Calculated properties

Formula & Space group & System & Theory & Remark & Result \\
\hline
Rh & Fm-3m & free-standing 3.08 nm thick (111) film, 14 atomic layers, with 8 H atoms/nm² adsorbed in an ordered layer on the top face & PBEsol on rescaled r2SCAN geometries & functionals differ widely on its moments & largest atomic magnetic moment 0.00 μB \\
NbSi₂ & No. 180 & Ptᵢ & RPBE on r2SCAN geometries & not checked against measurements & solution energy (against bulk Pt) 2.19 eV \\
Cu₂O(111) (clean surface) & - & C atom (in C5HF6O2; bonded to O and 2 C; one of 2 alike) of reacted hexafluoroacetylacetone (enol) (split into C5HF6O2 (on Cu) and H (on O)), coverage 0.81 × 10¹⁴ cm⁻² & HSE06 ΔSCF on r2SCAN+rVV10 geometries & its lab check passed, but had no case like this; another termination may be more stable; the surface is metastable, as it has a lower form; includes a rearrangement of the slab; other products may be lower; less sure, as electrons probably drifted into a level that the hole pulls down & core-level C 1s binding energy (from the vacuum level of the adsorbate-free surface, calibrated to one measured line) 292.08 eV \\
non-crystalline Ga₂O₃ & - & O atom (bonded to 3 Ga; 3.38 Å from the defect) at an O vacancy holding one H (charge -1; as H on metal; the missing O was bonded to 3 Ga; nearest metals Ga at 1.7 Å, Ga at 1.7 Å, Ga at 2.0 Å, Ga at 3.3 Å and Ga at 3.3 Å) & r2SCAN & such values missed their lab check; a learned potential made the glass; metals trap two of the electrons & quadrupole coupling C_Q of ¹⁷O 6.25 MHz; field-gradient asymmetry η 0.15 \\
bare GaN(101̄0) surface with no adsorbates & - & band of the torsion of CH3 bonded to N (one mode per cell) at the reacting site after the step Hf(NMe2)4 → Hf(NMe2)3* + NMe2*, lateral cell size 1.0 nm² & PBEsol & the product may have lower forms & harmonic wavenumber 367 cm-1 \\
a 2-atom In cluster on bare β-Mo2N(001) & - & lowest form found, unreacted with the surface & RPBE & the same calculation in r2SCAN+rVV10 missed its lab check & binding energy per atom against isolated adatoms (positive if bound) 0.00 eV; energy to detach one atom as an isolated adatom -0.01 eV; binding energy per atom against free atoms (positive if bound) 2.18 eV \\
InAl₇N₈ & No. 8 & Ptᵢ, ordered phase of the alloy & DD-RSH-CAM & a further charge may be stable; a lower state may be missing; this method missed its lab check & highest stable charge 4 e; lowest stable charge 0.00 e \\
amorphous In-Zn oxide (In:Zn = 1:1) & - & O atom (bonded to 1 In and 3 Zn; 3.93 Å from the defect) at interstitial H (charge -1; as a hydroxyl; nearest metals Zn at 2.5 Å, Zn at 2.5 Å, In at 2.6 Å, In at 2.9 Å and In at 3.1 Å) & r2SCAN & such values missed their lab check; a learned potential made the glass; it may ionize in a larger cell; metals trap two of the electrons, and in HSE06 such forms are almost never as stable as charge +1; includes a lasting rearrangement of the glass & quadrupole coupling C_Q of ¹⁷O -0.66 MHz; field-gradient asymmetry η 0.67 \\
SiH(CH₃)₃(ads) → SiH(CH₃)₂(ads) + CH₃(ads) on F-covered Ir(111), initial F coverage 11.6 atoms nm⁻² & - & simulation cell of 1.03 nm² in the surface plane & RPBE//rev-vdW-DF2 & only an estimate, as no saddle converged; the clean surface's value is doubtful; it binds differently on the clean surface & energy of the transition state less that on the clean surface, both relative to the gas -1.28 eV \\
vapor-phase conversion of Al(C₂H₅)₂Cl and Zn(C₂H₅)₂ into Al(C₂H₅)₃ and Zn(C₂H₅)Cl by exchange of ligands & - & - & ωB97M-V//ωB97X-D3(BJ) & not checked against measurements; the saddle lies below the separated products & activation enthalpy at 298 K (from separated reactants, singlet path) -11.8 kJ/mol \\
diamond(100)-(2×1) with 1 H per dimer carbon (2 per dimer) & - & etch step (*C)2(*CH)CH + HCl(g) → (*C)2CHCl + *CH2 (HCl breaking the C-C dimer bond), periodic slab with a lateral area of 1.01 nm² & HSE06-D3(BJ)//r2SCAN+rVV10 with a CCSD(T) cluster correction & r2SCAN+rVV10 missed its lab check on barriers; a higher saddle may lie on the way; the saddle covers only a later part of the step & activation barrier (from the adsorbed state) 2.46 eV; transition-state energy (relative to the separated reactants) 2.30 eV; overall barrier (largest rise from any state to a later one) 2.46 eV \\
an extra B atom in amorphous TiN & - & relaxed from the largest voids, mean over sites & r2SCAN & not checked against measurements; a learned potential made the glass; an estimate, as the glass settled further at some sites & solution energy (against bulk B) 0.66 eV \\
a-HfO₂ functionalized with OH at 6.7 groups/nm² & - & surface O atom (bonded to H and Hf, and to Ge of the adsorbate; 0.1 Å below the adsorbate-free surface's top heavy atom; one of 2 alike) beside intact adsorbed GeCl4, coverage 0.84 × 10¹⁴ cm⁻² & HSE06 ΔSCF on r2SCAN+rVV10 geometries & its lab check passed, but had no case like this; one small patch, and a learned potential made the glass; at best metastable, as a reacted form is lower & core-level O 1s binding energy (from the vacuum level of the adsorbate-free surface, calibrated to one measured line) 536.70 eV; core-level O 1s binding-energy shift (relative to the substrate's own line) 2.35 eV \\
bare alpha-Al₂O₃ (11̄02) & - & C atom (bonded to 2 C and N) of intact adsorbed aniline, coverage 0.82 × 10¹⁴ cm⁻² & HSE06 ΔSCF on r2SCAN+rVV10 geometries & - & core-level C 1s binding energy (from the vacuum level of the adsorbate-free surface, calibrated to one measured line) 291.60 eV \\
delafossite CoPtO₂ & - & single-crystalline, (0001) top surface, I ∥ [112̄0], specularity parameter p = 0 at all surfaces & r2SCAN + a Boltzmann size-effect model & not checked against measurements; its bulk resistivity comes from a calculation that missed its lab check & thin-film resistivity at 295 K (5 nm thick) 2.81 μΩ cm; thin-film resistivity at 295 K (10 nm thick) 2.56 μΩ cm; thin-film resistivity at 295 K (20 nm thick) 2.45 μΩ cm \\
Zr & No. 194 & gold on the zirconium site at the prism-plane a-type edge dislocation, b = 1/3⟨11-20⟩, line direction [0001], slip plane (11̄00), one defect per 10.2 Å of dislocation line & PBEsol & - & distance from Au to its nearest atom (in the bulk) 3.10 Å; Löwdin charge of Au (in the bulk) 0.52 e \\
O_i point defect near the interface of a-HfO₂ on a-In₃GaZn₂O₈ & - & 5.4 Å from interface 2 in a-In₃GaZn₂O₈, bonded to 2 O for q = +2 and to 2 In + 1 Zn for q = -2 & r2SCAN & one site in one model; shallow levels aren't counted; includes a wider rearrangement of the stack; the defect moves or rebonds away from this site; its depth differs with its charge & stable charge with the Fermi level at the VBM of amorphous In3GaZn2O8 0.00 e; stable charge with the Fermi level at the CBM of amorphous In3GaZn2O8 -2 e \\
the gas-phase dissociation LaH(OiPr)2 → LaH(OiPr) + OiPr & - & - & ωB97M-V//ωB97X-D3(BJ) & not checked against measurements & bond dissociation energy at 0 K 4.92 eV \\
SiH3SiHSiH3 adsorbed on Si-terminated Mo3Si(110) precovered with 3.0 CO per nm² & - & 1.35 nm² cell & rev-vdW-DF2 & an adsorbate has partly split & shortest bond from adsorbate Si to surface Si 2.30 Å; shortest bond from adsorbate Si to surface Mo 2.53 Å; shortest bond from adsorbate H to surface Mo 1.83 Å; longest Si-H bond length within the adsorbate 1.69 Å; longest Si-Si bond length within the adsorbate 2.71 Å \\
RuO2 & P42/mnm & B trapped at a vacancy of O & RPBE on rescaled r2SCAN geometries & not checked against measurements; run without spin, though r2SCAN would give the crystal moments & log10 of the vacancies per host atom needed to trap half of the B (100 °C) -2.4; log10 of the vacancies per host atom needed to trap half of the B (400 °C) -1.7; log10 of the vacancies per host atom needed to trap half of the B (800 °C) -1.3 \\
InGaZnO4 & - & recoiling O atom, layered, Ga/Zn-ordered structure, axes b < a < c, bonded to 1 Ga and 3 In, 182-atom cell at 0 K, kicked about 3° off [-100], 28° from pointing at a bonded neighbour, on a line that passes 1.1 Å from the In atom 2.0 Å ahead, one trajectory after a recoil of 22.6 eV & HSE06 on r2SCAN geometries & not checked against measurements; may be off, as a trajectory didn't conserve energy well; may depend on the k-points and the cell's size & potential energy over the perfect crystal's (at the trajectory's highest frame) 16.22 eV \\
bare W(110) & - & surface W atom (bonded to 10 W, and to Si of the adsorbate; level with the adsorbate-free surface's top heavy atom) beside the adsorbed product of the step SiH3* → SiH2* + H* (earlier: SiH4 dissociates at its bond to H), coverage 0.88 per nm² & r2SCAN on r2SCAN+rVV10 geometries & the product may have lower forms & Bader charge of W (ground state) 0.07 e; Bader charge of W (with the core hole, counting its charge) -0.51 e \\
C-type Y₂O₃ & - & Sn_Y, charge -2, spin 1/2, on the Y site with 6 O at a mean 2.28 Å, about C3 symmetry, nucleus: Y with 6 O at 2.25 to 2.32 Å, 5.9 Å from the atom with the most spin, mean of 3 alike & HSE06 & this charge is never the stable one; the isotropic part lacks core polarization & isotropic ⁸⁹Y hyperfine coupling a -0.71 MHz; axial ⁸⁹Y hyperfine coupling b (A∥ = a + 2b) -0.09 MHz \\
amorphous In-Ga oxide (In:Ga = 1:5) & - & Ga atom (bonded to 5 O; 2.19 Å from the defect) at an O vacancy holding one H (charge -1; as H on metal; the missing O was bonded to 3 Ga; nearest metals Ga at 1.7 Å, Ga at 1.8 Å, Ga at 2.2 Å, In at 3.2 Å and Ga at 3.4 Å) & r2SCAN & not checked against measurements; a learned potential made the glass; metals trap two of the electrons, and in HSE06 such forms are almost never as stable as charge +1; without the cell's charged background, about 0.2 eV higher per unit of positive charge; with the core hole its sign may differ & initial-state Ga 1s binding-energy shift (relative to its element's mean in the defect-free film) -0.18 eV; initial-state Ga 1s binding-energy shift (relative to the same atom without the defect) -0.35 eV \\
amorphous mixed oxide of indium, gallium and zinc in the atomic proportions 5:1:6 & - & O atom (bonded to 1 Ga and 2 Zn; 2.92 Å from the defect) at an O vacancy holding one H (charge +1; as H on metal; the missing O was bonded to 3 In and 1 Ga; nearest metals Ga at 1.7 Å, In at 2.4 Å, In at 2.4 Å, In at 2.8 Å and Zn at 3.5 Å) & HSE06 on r2SCAN geometries & such values missed their lab check; a learned potential made the glass & quadrupole coupling C_Q of ¹⁷O 5.48 MHz \\
amorphous mixed oxide of indium, gallium and zinc in the atomic proportions 1:1:2 & - & O atom (bonded to 1 In and 2 Ga; 3.37 Å from the defect) at an O vacancy holding one H (charge +1; as H on metal; the missing O was bonded to 2 Ga and 1 Zn; nearest metals Ga at 1.8 Å, Zn at 2.2 Å, Ga at 2.9 Å, Zn at 3.1 Å and Zn at 3.2 Å) & r2SCAN & such values missed their lab check; a learned potential made the glass; includes a lasting rearrangement of the glass & quadrupole coupling C_Q of ¹⁷O 6.67 MHz; field-gradient asymmetry η 0.21 \\
zinc-blende GaAs & F-43m & Sn on As's site, charge +1, 2 unpaired electrons, no free-carrier scattering, 1e20 defects/cm³ & HSE06 (partly with r2SCAN force constants) + T-matrix and Boltzmann transport & the same calculation in r2SCAN missed its lab check on dopants that give free carriers; the defect's scattering is probably a little low; leaves out scattering by the defect's spin or reorientation; rough, as its electronic state depends on the k-points & lattice thermal conductivity at 300 K (free paths limited by boundaries to 20 nm) 5.44 W/(m K); lattice thermal conductivity at 300 K (free paths limited by boundaries to 100 nm) 10.2 W/(m K); lattice thermal conductivity at 300 K (free paths limited by boundaries to 1000 nm) 17.4 W/(m K) \\
C_Si associated with H near the interface of SiO₂ on 4H-SiC(112̄0) & - & d = 0.9 Å into 4H-SiC from interface 1 & r2SCAN & one site in one model; not checked against measurements & binding energy (positive if bound) relative to interstitial H 6.8 Å into the 4H-SiC (Fermi level at the VBM of 4H-SiC) 2.47 eV; binding energy (positive if bound) relative to interstitial H 6.8 Å into the 4H-SiC (Fermi level at mid-gap of 4H-SiC) 2.58 eV; binding energy (positive if bound) relative to interstitial H 6.8 Å into the 4H-SiC (Fermi level at the CBM of 4H-SiC) 2.66 eV \\
a parallel bilayer of GaSe-type InTe in AbbA BccB stacking & - & sites lettered from the bottom, anions in capitals & optB86b-vdW & not checked against measurements & valence band maximum relative to the vacuum above -5.237 eV; conduction band minimum relative to the vacuum above -4.260 eV \\
β-Si₃N₄(0001) with surface group densities of 6.0 nm⁻² for NH₂ and 6.0 nm⁻² for NH & - & etch step (*N)2(*NH)Ge(NH2) + HF(g) + H2O(g) → (*N)2(*NH)GeF + H2O(g) + NH3(g) (HF replacing NH2, with H2O as the proton's relay; Ge in place of the reacting Si atom), periodic slab with a lateral area of 1.50 nm² & transition-state theory on HSE06-D3(BJ)//r2SCAN+rVV10 with a CCSD(T) cluster correction & r2SCAN+rVV10 missed its lab check on barriers & log10 of the rate constant of crossing the barrier in s⁻¹ (from the adsorbed state, 25 °C) -7.5; log10 of the rate constant of crossing the barrier in s⁻¹ (from the adsorbed state, 250 °C) 1.2; log10 of the rate constant of crossing the barrier in s⁻¹ (from the adsorbed state, 600 °C) 5.8 \\
near-interface Al-O bond in amorphous Al₂O₃ on 1L MoS₂ & - & 2.1 Å into the amorphous Al2O3 from interface 1, total charge 0, reaction: among the atoms of Al-O + HF, a step that breaks Al-O, Al-O, Al-O and O-H and forms Al-O, Al-O and O-H & RPBE & one path at one site in one model; may include a change elsewhere in the stack; not checked against measurements & energy of the initial state relative to the neutral site alone and HF in the gas 0.77 eV; energy of the final state relative to the neutral site alone and HF in the gas 0.46 eV \\
HfZrO₄ & No. 7 & Al_Zr–Ti_Hf, polar orthorhombic phase, Hf and Zr in alternate (001) planes, charge -2, spin 1/2, about C1 symmetry, nucleus: Ti with 6 O at 2.02 to 2.20 Å, part of the defect and with the most spin & r2SCAN on HSE06 geometries & transition-metal guests' couplings missed their lab check; the orbital term is left out, and may be large; in a test radical the isotropic part was over 25% off the all-electron value & axial ⁴⁷Ti hyperfine coupling b (A∥ = a + 2b) 15.8 MHz \\